Compound, Space group, Method, D(E) averaged from about 0.2 eV below to about 0.2 eV above E_F [states/eV per atom]
CuIn5, P-3m1, r2SCAN+SOC, 0.415
La3CuN3, P4/mmm, DFT-LDA, 0.230